DFT (PBEsol) gives Y_Al in a-Al2O3 between ruthenium electrodes with (0001) surfaces (2.4 Å from the outermost electrode layer at interface 1, site with 3 O + 2 Ru nearest neighbours, areal density 10.5×10¹³ cm⁻²) (remark: one site in one model; only its sign was checked against measurements) an electron Schottky barrier shift (positive if the effective work function rises) of -0.02 eV.
DFT (PBEsol) predicts that F_N in the TiN(001)–m-HfO2(010)–TiN(001) capacitor stack with 7.5 surplus O per nm² (outermost electrode layer at interface 1, site coordinated by 5 Ti, 9.4×10¹³ cm⁻²) (remark: one site in one model; includes a wider rearrangement of the stack; only its sign was checked against measurements) has an electron Schottky barrier shift (positive if the effective work function rises) of 0.05 eV.